trigonal Cd2SF2 in P-3m1, No. 164 by r²SCAN+rVV10 → shear modulus μ 36 GPa, tensile modulus 97 GPa
GeSi2O6 in C2 by r²SCAN → shear modulus μ 37 GPa, tensile modulus 86 GPa
monoclinic Mo3OS5 in Cm, No. 8 by r²SCAN → shear modulus μ 28 GPa, tensile modulus 69 GPa
orthorhombic Zn3Au2O6 in Cccm, No. 66 by r²SCAN → shear modulus μ 25 GPa, tensile modulus 69 GPa
rhombohedral ScBe4C2N in R3m, No. 160 by r²SCAN → shear modulus μ 200 GPa, tensile modulus 451 GPa
orthorhombic Cu12Sb3AsS16 in Amm2, No. 38 by r²SCAN+rVV10 → shear modulus μ 31 GPa, tensile modulus 82 GPa
orthorhombic CaNdAlO4 in Cmmm, No. 65 by r²SCAN → shear modulus μ 107 GPa, tensile modulus 266 GPa
orthorhombic Ca2CrTc2O12 in Pbcn, No. 60 by r²SCAN → shear modulus μ 8 GPa, tensile modulus 20 GPa